Calculated properties

When tetragonal ReTiSrNaO6 in P4mm, tetragonal is calculated with DFT-r2SCAN, the ρ is 6.24 g/cm3, the E_hull (compound itself excluded from the hull) is 37 meV per atom, the E_coh is 5.84 eV per atom and the density of states at the Fermi level is 0.23 per eV per atom. We ran r2SCAN+rVV10 on triclinic NH4Na2Tl3Be2InAlF14 in P1, triclinic and found that its ρ is 5.24 g/cm3. When rhombohedral Bi8SnSe in R-3m, rhombohedral is calculated with r2SCAN+rVV10, the ρ is 9.65 g/cm3, the E_hull (compound itself excluded from the hull) is 96 meV per atom, the E_coh is 2.65 eV per atom and the density of states at the Fermi level is 0.12 per eV per atom. We ran DFT-r2SCAN on rhombohedral Re3ON in R-3m, rhombohedral and found that its ρ is 16.49 g/cm3, its E_hull (compound itself excluded from the hull) is 161 meV per atom, its E_coh is 6.45 eV per atom and its density of states at the Fermi level is 0.28 per eV per atom. When Li3Mn4Co5Sb4 in P-43m is calculated with DFT-r2SCAN, the ρ is 7.77 g/cm3, the E_hull (compound itself excluded from the hull) is 162 meV per atom, the E_coh is 3.39 eV per atom and the density of states at the Fermi level is 0.37 per eV per atom. We ran r2SCAN+U on tetragonal CuAc2O4 in I4/mmm, tetragonal and found that its ρ is 8.73 g/cm3 and its E_hull (compound itself excluded from the hull) is 38 meV per atom. When rhombohedral Mo2Li3N4 in R-3m, rhombohedral is calculated with DFT-r2SCAN, the ρ is 5.45 g/cm3, the E_coh is 4.66 eV per atom and the density of states at the Fermi level is 0.20 per eV per atom. We ran rev-vdW-DF2 on BiAsTeSeS in R3m and found that its ρ is 6.53 g/cm3 and its E_hull (compound itself excluded from the hull) is 71 meV per atom. We ran r2SCAN+rVV10 on trigonal CuSbTe2 in P3m1, trigonal and found that its ρ is 6.52 g/cm3 and its E_coh is 3.05 eV per atom. When rhombohedral NdAlB2O6 in R-3, rhombohedral is calculated with DFT-r2SCAN, the ρ is 4.67 g/cm3 and the E_hull (compound itself excluded from the hull) is 19 meV per atom. When K4MgBi2 in R-3m is calculated with DFT-r2SCAN, the ρ is 2.97 g/cm3, the E_hull (compound itself excluded from the hull) is 77 meV per atom and the E_coh is 1.87 eV per atom. We ran DFT-r2SCAN on orthorhombic Pt4Cu2SiB2S10 in Pmna, orthorhombic and found that its ρ is 6.48 g/cm3, its E_hull (compound itself excluded from the hull) is 32 meV per atom and its E_coh is 4.57 eV per atom.